Computed values

hydroxylated monoclinic HfO2(001), with 7.6 bridging OH per nm², reaction O-H* + (O)2Zr(NMe2)2* → (O)3Zr(NMe2)* + HNMe2 (later ligand exchange; following O-H* + Zr(NMe2)4 → O-Zr(NMe2)3* + HNMe2 and then O-H* + O-Zr(NMe2)3* → (O)2Zr(NMe2)2* + HNMe2; the grafted Zr is bonded to three O of the surface), 1.06 nm² cell; r2SCAN+rVV10 (remark: may be largely strain); vacuum-referenced highest occupied level of the reacted slab once any volatile product has desorbed: -5.22 eV; lowest unoccupied orbital energy of the slab on the vacuum scale after the step, once any gaseous product has left: -2.29 eV; reaction-induced change in the cell's outward surface dipole, with any gaseous byproduct removed, relative to the surface before the step: -0.41 e Å
hydrogen-covered AlN(0001), reaction H* + H* → H2(g) (recombinative desorption) at two neighbouring top atoms (Al-H and Al-H), 3/4-monolayer H on the top-layer atoms, 1.00 nm² in-plane cell; r2SCAN+rVV10 (remark: its k-points omit Γ, so the gap may be too wide); pre-reaction HOMO level of the slab relative to E_vac: -8.14 eV; lowest unoccupied energy level of the starting slab with respect to vacuum: -4.12 eV; vacuum-referenced highest occupied level of the reacted slab once any volatile product has desorbed: -5.60 eV; lowest unoccupied orbital energy of the slab on the vacuum scale after the step, once any gaseous product has left: -4.24 eV
β-Si3N4(0001) with 6.0 NH2 and 6.0 NH per nm², etch step (*N)Si(OH)3 + H2O(g) → *NH + Si(OH)4(g) (H2O breaking the last Si-N back bond, with a neighbouring group of the surface as the proton's relay; once the site has reacted with 2 H2O), 1.50 nm² cell; r2SCAN+rVV10; E_HOMO (slab, before reaction, vs. vacuum): -4.63 eV; pre-reaction lowest unoccupied energy level of the slab with respect to vacuum: -0.66 eV; E_HOMO of the reacted slab (E_vac = 0, any gas product removed): -4.28 eV; bottom of the slab's unoccupied states relative to vacuum at the end of the step, with any evolved gas removed: -0.55 eV
Si(100)-(2×1), with one Cl on each dimer atom, etch step (*O)(*Si)(*SiCl)SiCl + HCl(g) → (*O)(*Si)SiCl2 + *SiHCl (HCl breaking the Si-Si dimer bond; O inserted in one of its back bonds), 1.18 nm² cell; r2SCAN+rVV10 (remark: its k-points omit Γ, so the gap may be too wide); E_HOMO (slab, before reaction, vs. vacuum): -6.27 eV; pre-reaction lowest unoccupied energy level of the slab with respect to vacuum: -4.56 eV; E_HOMO of the reacted slab (E_vac = 0, any gas product removed): -6.25 eV; bottom of the slab's unoccupied states relative to vacuum at the end of the step, with any evolved gas removed: -4.54 eV